Computed values

NpLaF6 (#44)
functional: r²SCAN
energy of formation: -4.34 eV/atom

Sn6Au3Sr2 (#189)
functional: r²SCAN
energy of formation: -0.41 eV/atom

BiGaMg14 (#187)
functional: r²SCAN
energy of formation: -0.03 eV/atom

GaPt2Mg3Li2 (#115)
functional: r²SCAN
energy of formation: -0.69 eV/atom

HgCdSe2 (Cm)
functional: r²SCAN+rVV10
energy of formation: -0.47 eV/atom

Ga3ZnAg3 (#176)
functional: r²SCAN
energy of formation: 0.07 eV/atom

BaP2 (#7)
functional: r²SCAN+rVV10
energy of formation: -1.02 eV/atom

UNaI4 (#12)
functional: r²SCAN+rVV10
energy of formation: -1.28 eV/atom

La2Zn3Al5 (Ibam)
functional: r²SCAN
energy of formation: -0.49 eV/atom

Rh3Ca5 (#193)
functional: r²SCAN
energy of formation: -0.30 eV/atom

PtRhLaAs2 (#129)
functional: r²SCAN
energy of formation: -1.04 eV/atom

Al3MgBa2Ge4 (#115)
functional: r²SCAN
energy of formation: -0.44 eV/atom

Na3PaHf2Se6 (C2/m)
functional: r²SCAN
energy of formation: -1.46 eV/atom

CuAg5F8 (#82)
functional: r²SCAN
energy of formation: -1.34 eV/atom

Ni4V3As4 (#6)
functional: r²SCAN
energy of formation: -0.48 eV/atom

Nb2ZrGe2 (#127)
functional: r²SCAN
energy of formation: -0.63 eV/atom